Task: estimate the r2SCAN meta-GGA result for Hf₂CoNiSi₄ (Pm, #6).
Answer: average DOS within approximately ±0.4 eV of the Fermi level 0.324 states/eV per atom

Q: What does GGA-PBEsol give for a wolframite-type gallium orthoniobate(010) slab (5.6 Å thick layer) (remark: doubtful: the cells may differ in a second way, such as a distortion that only some of them made, so their differences needn't come from the stated change)?
A: The calculated min. direct gap is 3.666 eV.

Task: estimate the r2SCAN meta-GGA result for Nb₂MoSi (P4₂/mmc, #131).
Answer: D_calc 8.128 g/cm^3, average nearest-neighbor distance ⟨d_NN⟩ 2.577 Å, a 5.014 Å, lattice parameter c 5.036 Å and average distance between Nb and its 14 nearest neighbours 2.919 Å

Q: What does GGA-PBEsol give for a CrRh₂Te₄(110) slab (C2/m, #12) (3.8 Å thick layer)?
A: The electron work function is 4.38 eV.

Q: What does DFT-LDA give for Ag replacing Pd (AgPd) in Fe₃Pd₄Ni (C2/m, #12) (site fraction 1/16)?
A: The average DOS within approximately ±0.4 eV of the Fermi level is 0.903 states/eV per atom, the spin polarization near the Fermi level is -60.90 %, the total magnetization of the cell is 43.14 Bohr magnetons and the maximum spin magnetic moment on a single atom is 3.033 Bohr magnetons.

Task: estimate the OFR2 result for Hf₄CN (Cmmm, #65).
Answer: average DOS within approximately ±0.2 eV of the Fermi level 0.441 states/eV per atom

Task: estimate the r2SCAN meta-GGA result for a LuIrAl(101̄0) slab (P6̄2m, #189) (6.0 Å thick layer).
Answer: average nearest-neighbor distance ⟨d_NN⟩ 2.627 Å, distance between the top and bottom atomic planes of the slab 4.703 Å and closest atom–atom distance 2.508 Å

Q: What does r2SCAN meta-GGA give for In₅BN₃P₃ (P3m1, #156)?
A: The formation enthalpy is -0.04 eV atom⁻¹.

Task: estimate the HSE06 hybrid DFT result for Sb substituting for Si in Sc3MnAl3Si2 (P31m) (1 in 6) (remark: not the ground state; doubtful).
Answer: substitutional energy 0.52 eV

Task: estimate the GAM result for Ba₂CuAuAs₂ (C2/m, #12) (remark: doubtful: it includes the strain energy of another functional's geometry).
Answer: ΔE_mix vs. P63/mmc BaCuAs and P63/mmc BaAuAs 3.124 meV per atom

Task: estimate the PBEsol+DMFT result for Ta₂CrFe₃ (R3̄m, #166).
Answer: maximum dynamically screened moment of a d shell in the paramagnetic state 0.451 Bohr magnetons, largest instantaneous d-shell magnetic moment 1.973 Bohr magnetons and quasiparticle mass enhancement 1.432

Task: estimate the r2SCAN meta-GGA result for Sb replacing Sn (SbSn) (site 1 of 2) in SnGe₃Si (R3m, #160) (site fraction 1/6).
Answer: average DOS within approximately ±0.4 eV of the Fermi level 0.189 states/eV per atom

Task: estimate the HSE06 hybrid DFT result for a ScHfAu₄(010) slab (C2/m, #12) (8.8 Å thick layer).
Answer: average DOS within approximately ±0.2 eV of the Fermi level 0.333 states/eV per atom

Q: What does r2SCAN meta-GGA give for Co replacing Mn (CoMn) (site 2 of 3) in Mn₄CrO₈ (C2/m, #12) (site fraction 1/8) (remark: not the ground state)?
A: The substitutional energy is 1.94 eV.

Task: estimate the mBEEF result for Ba₂SnBi₂ (Immm, #71) (remark: doubtful: it includes the strain energy of another functional's geometry).
Answer: formation enthalpy -0.80 eV atom⁻¹

Task: estimate the MS-PBEl result for Fe5CoAl6 (Cmmm).
Answer: calculated band gap 0.00 eV

Q: What does GGA-PBEsol give for a SrBe₂P₂(100) slab (I4/mmm, #139) (9.1 Å thick layer)?
A: The electron affinity χ is 3.97 eV.

Task: estimate the r2SCAN meta-GGA result for the (001) surface of YCo4Sn6 (I-42m) (13.9 Å film).
Answer: γ_surf 1.00 J m⁻²

Q: What does vdW-DF3-opt1 give for a neutral N interstitial (Nᵢ) in Sc₂S (P6₃mc, #186) (scandium-rich, 24 atoms/cell) (remark: doubtful: it includes the strain energy of another functional's geometry)?
A: The defect formation energy is -4.21 eV.

Task: estimate the r2SCAN+SOC result for the (010) surface of MgCu2SiSe3Te (Cm) (16.3 Å film).
Answer: ionization energy 5.53 eV

Task: estimate the r2SCAN meta-GGA result for a sheet of Nb2Se.
Answer: calculated E_LUMO − E_HOMO 0.000 eV

Task: estimate the r2SCAN meta-GGA result for Zr6CO2 (P-31m).
Answer: a 5.683 Å, lattice parameter c 5.230 Å, D_calc 6.712 g/cm^3, average nearest-neighbor distance ⟨d_NN⟩ 2.291 Å and average distance between Zr and its 3 nearest neighbours 2.302 Å

Task: estimate the GGA-PBEsol result for a neutral vacancy on the Au sublattice (VAu) in Mg₃La₃PdAu₂ (P31m, #157) (supercell of 54 atoms).
Answer: average DOS within approximately ±0.4 eV of the Fermi level 0.866 states/eV per atom

Q: What does HSE06 hybrid DFT give for the (110) surface of CdSn3Te4 (P4/mmm) (12.4 Å film) (remark: doubtful)?
A: The electron affinity χ is 4.10 eV.